Calculated properties

Calculations on perovskite BaZrO3:Zn,Nb (1 Zn_Zr + 2 Nb_Zr per 8 f.u.) (lowest-energy arrangement found, stress-free, space group P4/m, pseudocubic axes with a ≤ b ≤ c, single domain at 0 K, clamped strain) with DFT (LDA) (remark: not checked against measurements) yield a large-signal permittivity along c over ±1 MV/cm of 63.3, a polarization change ΔP along c under an applied field of 1 MV/cm of 5.52 μC cm⁻² and an energy storage density at 1 MV/cm along c of 2.69 J/cm³.
Calculations on the band of the wag of NH2 bonded to Hf and Si (mixed with the twist of NH2 bonded to Hf and Si; the higher in wavenumber of 2 such; one mode per cell) at the reacting site before the step N-HfCl(NH2)2* + NH3 → N-Hf(NH2)3* + HCl (earlier: HfCl4 binds at N-H and loses Cl as HCl, then NH3 replaces the grafted group's Cl with NH2, releasing HCl (twice)) on β-Si3N4(0001) with 6.0 NH2 and 6.0 NH per nm² (1.5 nm² cell) with r2SCAN+rVV10 yield a relative contribution of the named vibration to the band of 57 %.
Calculations on Ir on Ti's site in rutile TiO2 (space group P42/mnm) (charge 0, spin 1/2, about C2h symmetry, nucleus: O with 1 Ir at 1.96 Å and 2 Ti at 1.97 to 1.98 Å, 1.96 Å from the atom with the most spin, mean of 2 alike) with hybrid DFT (HSE06) yield an integrated p spin density inside the atomic PAW sphere of 0.055 electrons.
Calculations on polar orthorhombic (Pca21) HfO2 with Ca on 3.12% of the cation sites and Ta on 6.25% of the cation sites (stress-free, one quasi-random Hf29Ta2CaO64 cell) with r2SCAN+rVV10 yield an effective coordination of Ta atoms of 6.7, a mean bond length of tantalum atoms of 2.048 Å, an effective coordination of Hf atoms of 6.7, a mean bond length of hafnium atoms of 2.130 Å, an effective coordination of Ca atoms of 6.8 and a mean bond length of calcium atoms of 2.292 Å.
Calculations on antipolar orthorhombic (Pbca) ZrO2 with N on 3.12% of the anion sites and H on 3.12% of the anion sites (no applied stress or strain, modeled with a Zr32O60N2H2 cell) with r2SCAN+rVV10 (remark: not checked against measurements) yield a shortest axis of the pseudocubic unit cell of 5.036 Å, an intermediate edge length of the pseudocubic cell of 5.101 Å and a maximum pseudocubic lattice parameter of 5.256 Å.
With DFT (r2SCAN), we obtain for dissolved Co in ZrC (space group Fm-3m) (rich limits set by the pure elements or spontaneous vacancies, ignoring other compounds) (remark: this method missed its lab check; this route is in doubt) an activation energy for Zr-vacancy-mediated diffusion at equilibrium under Zr-rich conditions, referenced to the most stable site of 10.88 eV and a Q (V_Zr mechanism, equilibrium, C-rich, from the most stable site) of 8.11 eV.
With DD-PBE0, we obtain for H interstitial in amorphous Ga-Zn-O (Ga:Zn = 1:1) (N = 162 atoms, sample 5, E_F − E_CBM = 0, with respect to ½H2) (remark: a learned potential made the glass; the activation energy is too high, to judge by measurements) an E_f + E_m (lowest formation energy, long-range migration barrier), q = +1 of 1.25 eV.
Calculations on Re diffusion by exchange with a vacancy in WC (space group P-6m2) (occupying the W lattice site, associated with a missing W atom) with DFT (r2SCAN) yield a net atomic charge of Re from Bader analysis, lowest-energy state of 1.08 e, a local magnetic moment on Re in the most stable configuration of 0 μB, a ΔV_rel (ground state) of -3.5 Å^3 and a minimum Re-C distance in the ground state of 2.18 Å.
With r2SCAN molecular dynamics, we obtain for the recoil ejection of WF from the surface of initially bare W(110), then modified (added F: 3.5 per nm²) (kick along the outward normal to the group WF as a whole with ligands that it shared with its neighbours, which has 10 W-W and 1 F-W bonds to the surface and whose W lies 1.57 Å below the highest atom, 0.85 nm² cell at 0 K, one trajectory after a recoil of 11.69 eV) a magnetic moment summed over the atomic spheres of the WF at 177.03 fs of 3.74 μB and a magnetic moment summed over the atomic spheres of the WF at 239.14 fs of 3.92 μB.
Calculations on grain-boundary diffusion of Rh along the (10-11)[1-210] symmetric tilt boundary of hcp Ru with RPBE (remark: the same calculation in r2SCAN missed its lab check) yield an energy penalty for substitutional occupancy by Rh relative to its most stable state there of 0.00 eV and an energy of the Rh_Ru–v_Ru pair above the most favourable Rh configuration there of 1.75 eV.
Calculations on Cl solute at the Mo(110)∥BLG coincidence-lattice interface (1.12 nm² per solute atom, 16:22 coincidence of surface unit cells, 6.2° in-plane rotation, strain in graphene of -0.1% and -2.6%) with r2SCAN+rVV10 (remark: not checked against measurements; an idealized interface, with no sites tried inside the graphene; a lower, rearranged form isn't counted) yield a free-surface segregation energy from a substitutional site in bulk Mo (negative if bound) (solute on the graphene fracture surface) of -2.97 eV.
With LAK on r2SCAN geometries, we obtain for an O atom (neighbours Ga at 1.92 Å (which has 5 O), In at 2.10 Å (5 O), In at 2.15 Å (6 O); 2.5 Å from the defect) at an O vacancy holding one H (charge -1; as H on metal; the missing O was bonded to 2 In and 1 Ga; nearest metals In at 2.0 Å, Ga at 2.2 Å, In at 2.3 Å, In at 3.4 Å and Ga at 3.6 Å) in amorphous In-Ga-Zn oxide (In:Ga:Zn = 3:1:1) (remark: such values missed their lab check; a learned potential made the glass; metals trap two of the electrons, and in HSE06 such forms are almost never as stable as charge +1) a ¹⁷O NMR quadrupolar coupling parameter C_Q of 3.80 MHz and an asymmetry parameter of the nuclear quadrupole interaction of 0.12.
With DFT (r2SCAN), we obtain for an O atom (bonded to 1 In, 1 Ga and 2 Zn; 3.02 Å from the defect) at interstitial H (charge +1; as a hydroxyl; nearest metals Ga at 2.4 Å, Ga at 2.5 Å, Ga at 2.5 Å, Zn at 2.6 Å and In at 3.1 Å) in amorphous multicomponent oxide with In, Ga and Zn cations in a mole ratio of 1:3:2 (remark: not checked against measurements; a learned potential made the glass; without the cell's charged background, about 0.2 eV higher per unit of positive charge; with the core hole its sign may differ) an initial-state O 1s core-level shift (CLS) from the mean O binding energy in the defect-free film of 0.55 eV and a defect-induced initial-state shift in the O 1s binding energy of the same atom of 0.21 eV.
Calculations on a ferroelectric o-phase (Pca21) Hf0.5Zr0.5O2 (001) layer between two grounded Mo (110) contacts (8 cation planes thick, ordered alloy, bcc Mo strained to fit the film, abrupt single-domain model, polarization counted from cubic fluorite, with Ti in place of the metal of the electrode's first plane at its top interface, polarized away from the top interface, at the interface that the polarization points away from) with r2SCAN+rVV10 (remark: not checked against measurements) yield an areal density of contacts between oxygen in the film and titanium in the electrode of 22.7 per nm², a d_min(O_film–Ti_electrode) of 2.00 Å, a mean contact distance d(O_film–Ti_electrode) of 2.13 Å, an areal density of contacts between zirconium in the film and titanium in the electrode of 13.9 per nm², a d_min(Zr_film–Ti_electrode) of 2.97 Å and a mean contact distance d(Zr_film–Ti_electrode) of 3.49 Å.
With DD-PBE0 on HSE06 geometries, we obtain for a substitutional Ca impurity at the Ga site adjacent to a substitutional Fe impurity at the Ga site (Ca_Ga–Fe_Ga) in GaN (charge 0, spin 2, about Cs symmetry, nucleus: Fe with 4 N at 1.82 to 1.95 Å, part of the defect and with the most spin) (remark: transition-metal guests' couplings missed their lab check; the orbital term is left out, and may be large) an A_iso(⁵⁷Fe) of -13.3 MHz and a ⁵⁷Fe dipolar hyperfine parameter A_dip (A∥ = A_iso + 2A_dip) of -1.65 MHz.
With DD-PBE0 on r2SCAN geometries, we obtain for an excess Co atom in non-crystalline GeS2 (0 charge state, average over supercells) (remark: not checked against measurements; a learned potential made the glass; charge or spin leaves the guest in some cells; an electronic state is unsure; the guest binds to a flaw of the glass in some cells) an energy barrier to migrate 10 Å from the most stable site of 1.66 eV.